DFT results

- BHOC(CH$_3$)(CHC(CH$_3$)(O))* → acac* + BH* on Rh(100), acac: acetylacetonate: RPBE//rev-vdW-DF2 (remark: a bond is so stretched that an adsorbate may be little more than its pieces; a lower path, on which other bonds change too, may exist; the barrier may be far too high, as the path may not begin at the reactant's lowest pose; further bonds break past the saddle) activation energy from the adsorbed reactant 0.75 eV
- adsorbed HBr on fluorinated bixbyite-phase Y$_2$O$_3$(111) with an F density of 9.3 nm⁻², coverage 0.52 per nm², reacted: split into Br (on Y) and H (on O), 1 Br-H bond opened: ωB97M-V//r2SCAN+rVV10 (remark: not checked against measurements; one of several forms of this termination; other products may be lower) adsorption energy with surface reaction, referenced to the gas-phase molecule (exothermic negative) -1.81 eV
- hydroxylated monoclinic ZrO2(-111), with 4.5 bridging OH per nm², surface O atom (bonded to Zr, and to Hf of the adsorbate; 0.6 Å above the adsorbate-free surface's top heavy atom) beside the adsorbed product of the step O-H* + O-Hf(NEtMe)3* → (O)2Hf(NEtMe)2* + HNEtMe (earlier: Hf(NEtMe)4 binds at O-H and loses NEtMe as HNEtMe), coverage 0.75 per nm²: PBEsol ΔSCF on r2SCAN+rVV10 geometries (remark: its lab check passed, but had no case like this; the product may have lower forms) O 1s binding energy (referenced to the vacuum level of the adsorbate-free surface, calibrated to one measured line) 533.76 eV, XPS chemical shift of O 1s from the substrate component -1.07 eV
- luzonite Ga$_{0.75}$Al$_{0.25}$As, $\mathrm{Cr_{i}}$, alloy with ordered site occupancies: DD-RSH-CAM (remark: a lower state may be missing; a charge may not be stable; this method missed its lab check) maximum stable charge state 2 e
- rearranged form of bare monoclinic HfO2(001), then modified (O replaced by S: 11.4 per nm²), recoil ejection of S from the surface, kick along the outward normal to the S atom, which has 6 S-Hf bonds to the surface and lies 1.84 Å below the highest atom, 1.06 nm² cell at 0 K, one trajectory after a recoil of 10.09 eV: r2SCAN molecular dynamics upward displacement of the S atom at 72.79 fs 3.55 Å, upward displacement of the S atom at 96.79 fs 4.03 Å, upward displacement of the S atom at 129.79 fs 4.51 Å, upward displacement of the S atom at 171.79 fs 5.01 Å
- (2×1)-reconstructed Si$_{0.5}$Ge$_{0.5}$(100) surface with each dimer atom terminated by one hydrogen atom, etch step (*Ge)(*Si)GeH2 + H(g) → (*Si)GeH3 + *Ge• (H• breaking the Ge-Ge back bond; once the site has reacted with 1 H2), at a site with one Ge that starts bonded to H at 1.53, H at 1.54, Si at 2.39 and Ge at 2.43 Å, whose 2.43 Å bond breaks, 1.22 nm² cell: r2SCAN+rVV10 (remark: not checked against measurements; one random arrangement of the alloy) product energy relative to the separated reactants -1.01 eV
- a single Co adatom at a close-packed step of Pd(100): transition-state theory on PBEsol (remark: the same calculation in r2SCAN+rVV10 missed its lab check on barriers) hopping rate per path for step descent at 25 °C 2e-09 s⁻¹, hopping rate per path for step descent at 100 °C 3.8e-05 s⁻¹, hopping rate per path for step descent at 250 °C 2.9 s⁻¹, hopping rate per path for step descent at 400 °C 1500 s⁻¹
- V_OH defect (one H inside an O vacancy) in a-In-Sn-Zn-O with In:Sn:Zn = 3:1:2, site-averaged: HISS (remark: a learned potential made the glass; not checked against measurements) reaction energy of H$_2$ gas with the vacancy to fill it, per H atom, charge 0 empty and +1 filled, Fermi level at the conduction band edge (CBM), negative if favorable -0.53 eV
- Ga–O bond cleavage in GaCl$_2$(H$_2$O)-OGa(OH)$_2$(H$_2$O) (a cluster model of Ga$_2$O$_3$) by H$_2$O$_2$ in aqueous solution with the reagent's O–O bond left intact, explicit solvation by 3 further H2O, 1 mol dm⁻³ etchant, mechanism in which the metal first coordinates the new ligand: PBE0-D3(BJ)/SMD//B3LYP-D4 (remark: this method missed its lab check; includes the metal's uptake of water; the metal may hold too few waters; forms with a further bridge, which can be much lower, were left out) Gibbs free energy of the reactant complex relative to the separated reactants at 25 °C -11.3 kJ/mol, activation free energy ΔG‡ from the isolated reactants to TS1 at 25 °C (H transfer with formation of the Ga-O bond) 28.9 kJ/mol, Gibbs free energy of the intermediate (bond intact, new non-water ligand on the metal) relative to the separated reactants at 25 °C -9.4 kJ/mol, Gibbs energy at 25 °C of the second transition state, where the gallium–oxygen bond breaks, referenced to infinitely separated reactants 36.5 kJ/mol, G(product complex) − G(separated reactants) at 25 °C 11.6 kJ/mol
- dissociation of adsorbed CH$_3$CH$_2$I into adsorbed CH$_3$CHI and H on CH$_3$-precovered Ru(0001) (5.9 CH$_3$ per nm²), 1.02 nm² of surface per periodic cell: harmonic transition-state theory on RPBE//rev-vdW-DF2 (remark: an adsorbed state may be short-lived; the barrier may be too high, as the path starts above the reactants' lowest state) base-10 logarithm of the per-site reverse rate constant in s⁻¹ at 300 °C and unit coverages 7.0
- α-cristobalite SiO$_2$(101) surface with 4.9 single silanol groups per nm², band of the O-H stretch of OH bonded to Hf (the 2nd highest in wavenumber of 3 such; one mode per cell) at the reacting site after the step O-Hf(C5H5)(OH)2* + H2O → O-Hf(OH)3* + CpH (earlier: HfCp(NMe2)3 binds at O-H and loses NMe2 as HNMe2, then H2O replaces the grafted group's NMe2 with OH, releasing HNMe2 (twice)), cell covering 1.6 square nanometres: rev-vdW-DF2 (remark: such values missed their lab check in r2SCAN+rVV10; the product may have lower forms) vibrational frequency in the harmonic approximation 3743 cm⁻¹
- N-Si2Ga dangling bond near the polar Al$_{0.25}$Ga$_{0.75}$N/Si$_3$N$_4$ interfaces, 1.4 Å into the amorphous Si3N4 from interface 1, the metal face, (0001), of Al0.25Ga0.75N against Si3N4, total charge 0, reaction: N-H + H′2 → N-H′ + HH′: HISS + transition-state theory with a kT/h prefactor (remark: one path at one site in one model; not checked against measurements) lg(k$_f$/s⁻¹), ZPE-corrected, at 125 °C -10.6, lg(k$_f$/s⁻¹), ZPE-corrected, at 400 °C -0.7, log10 of the ZPE-corrected reverse rate constant in s⁻¹ at 125 °C -10.6, log10 of the ZPE-corrected reverse rate constant in s⁻¹ at 400 °C -0.8
- (0001) surface of β-Si$_3$N$_4$ bearing 6.0 NH$_2$ and 6.0 NH per square nanometer, band of the rock of NH2 bonded to Si (the highest in wavenumber of 3 such; one mode per cell) at the reacting site before the step N-H* + N-Hf(NH2)3* → (N)2Hf(NH2)2* + NH3 (earlier: HfCl4 binds at N-H and loses Cl as HCl, then NH3 replaces the grafted group's Cl with NH2, releasing HCl (three times)), cell covering 1.5 square nanometres: r2SCAN+rVV10 (remark: not checked against measurements) IR band intensity per simulation cell (electric field along the surface normal) 5.9 km/mol
- zincblende zinc sulphide, $\mathrm{Ta_{i}}$, Δμ$_i$ = 0 for all elements, relative to the elemental phases: r2SCAN with HSE06 band edges (remark: a lower state may be missing; not checked against measurements) formation energy for E$_F$ in the middle of the band gap 4.18 eV, favored charge state for the Fermi level at the gap center 2 e
- ordered Mg$_{0.5}$Zn$_{0.5}$O [No. 26], $\mathrm{Gd_{Mg}}$, alloy with ordered site occupancies: HSE06 hybrid DFT (remark: a further charge may be stable; this method missed its lab check) maximum stable charge state 1 e, lowest value of q among the stable charge states 0.00 e
- In-Ga-Zn oxide (amorphous, 3:2:1 metal atomic ratio), O atom (bonded to 3 In and 1 Ga; 2.31 Å from the defect) at interstitial H (charge +1; as a hydroxyl; nearest metals Ga at 2.4 Å, In at 2.5 Å, In at 2.8 Å, In at 2.9 Å and In at 3.0 Å): LAK on r2SCAN geometries (remark: such values missed their lab check; a learned potential made the glass) NQCC C_Q for ¹⁷O 4.05 MHz
- amorphous In-Ga-Zn oxide (In:Ga:Zn = 2:1:3), Zn atom (bonded to 4 O; 2.50 Å from the defect) at interstitial H (charge +1; as a hydroxyl; nearest metals Zn at 2.5 Å, Zn at 2.5 Å, Zn at 2.6 Å, In at 2.7 Å and In at 3.2 Å): r2SCAN meta-GGA (remark: such values missed their lab check; a learned potential made the glass; includes a lasting rearrangement of the glass) electric quadrupole interaction constant C_Q(⁶⁷Zn) 24.5 MHz, quadrupolar asymmetry parameter η$_Q$ 0.39
- pristine Ta(110), ordered monolayer of the phosphonic acid C11H25O3P (R-PO(OH)2 → RPO3H* + ½ H2, R = undecyl), packing density 4.35 molecules/nm², 1 per supercell: BEEF-vdW on rev-vdW-DF2 geometries (remark: this kind of calculation missed its lab check; such changes were mostly too negative) ΔΦ -2.41 eV
- a 4-atom W cluster on graphene, lowest form found, unreacted with the surface: GGA-PBEsol (remark: the same calculation in r2SCAN+rVV10 missed its lab check) energy released per atom when isolated adatoms aggregate into the cluster (positive if exothermic) 3.97 eV, energy required to detach a single atom from the cluster onto the bare surface as an isolated adatom 5.92 eV, excess energy per atom relative to the bulk metal 4.15 eV, cohesive energy per atom of the adsorbed cluster, including its bonding to the surface, vs. free atoms (positive = bound) 4.99 eV, energy cost of dividing into two surface-bound clusters with 2 and 2 atoms 6.60 eV
- OsAl [Pm-3m], Sc migration by the vacancy mechanism, starting from Sc on Os's site and a vacancy of Os, whose lowest pair has Sc moved to Al's site: RPBE on r2SCAN geometries (remark: the same calculation in r2SCAN missed its lab check; an upper bound) E$_a$ for diffusion at constant c$_v$ 2.53 eV
- In on the P site near the interface of Al$_2$O$_3$ on In-terminated InP(001), 7.8 Å into the InP from interface 2, the lower cation-terminated (001) face of InP against Al2O3, at a site bonded to 4 In: HISS (remark: one site in one model; the same calculation in HSE06 missed its lab check) trap energy E$_T$ − E$_V$ for the +2/+1 transition, with respect to the InP valence band 0.41 eV, trap energy E$_T$ − E$_V$ for the +1/0 transition, with respect to the InP valence band 0.73 eV, trap energy E$_T$ − E$_V$ for the 0/-1 transition, with respect to the InP valence band 1.11 eV, trap energy E$_T$ − E$_V$ for the -1/-2 transition, with respect to the InP valence band 1.56 eV
- polar orthorhombic (Pca21) ZrO$_2$ with Sr on 6.25% of the cation sites and compensating vacancies on 3.12% of the O sites, (001) film, 0% biaxial strain, Zr$_{30}$Sr$_2$O$_{62}$ SQS cell, homogeneous polarization switching via Pbcm with O crossing the cation planes: r2SCAN+rVV10 V$_{TS}$ per cation 33.84 Å3, calculated band-gap energy (at the transition state) 3.80 eV
- amorphous In-Ga-Zn oxide (In:Ga:Zn = 1:1:2), Zn atom (bonded to 3 O; to 4 O without the defect; 2.50 Å from the defect) at an O vacancy holding two H (charge +2; as one H on metal and a hydroxyl; the missing O was bonded to 1 Ga and 2 Zn; nearest metals Ga at 1.9 Å, Zn at 2.0 Å, Zn at 2.5 Å, Ga at 3.3 Å and Zn at 3.4 Å): r2SCAN meta-GGA (remark: such values missed their lab check; a learned potential made the glass) electric quadrupole interaction constant C_Q(⁶⁷Zn) 51.2 MHz, quadrupolar asymmetry parameter η$_Q$ 0.57
- Hf$_{0.5}$Zr$_{0.5}$O$_2$ in the polar orthorhombic Pca2_1 structure with Se substituted on 1.56% of the anion sites, cell and ions relaxed to zero stress, single Hf$_{16}$Zr$_{16}$O$_{63}$Se SQS cell: r2SCAN meta-GGA (remark: not checked against measurements) ⟨ε$_∞$⟩ 5.01